compound  system  theory  remark  initial-state Ga 1s core-level shift (CLS) from the mean Ga binding energy in the defect-free film [eV]  initial-state chemical shift of the Ga 1s XPS binding energy from the same atom's defect-free value [eV]
amorphous InGaZnO₄  Ga atom (bonded to 5 O; to 4 O without the defect; 3.83 Å from the defect) at an O vacancy (charge +2; the missing O was bonded to 2 Ga and 1 Zn; nearest metals Zn at 1.8 Å, Ga at 2.2 Å, Ga at 2.3 Å, Zn at 2.9 Å and Zn at 3.4 Å)  r2SCAN  not checked against measurements; a learned potential made the glass; without the cell's charged background, about 0.2 eV higher per unit of positive charge; with the core hole its sign may differ  -0.10  -0.13
amorphous Ga₂O₃  Ga atom (bonded to 5 O; 2.33 Å from the defect) at an O vacancy holding one H (charge +1; as H on metal; the missing O was bonded to 3 Ga; nearest metals Ga at 1.9 Å, Ga at 2.2 Å, Ga at 2.3 Å, Ga at 3.3 Å and Ga at 3.7 Å)  r2SCAN  not checked against measurements; a learned potential made the glass; without the cell's charged background, about 0.2 eV higher per unit of positive charge; with the core hole its sign may differ  0.20  0.21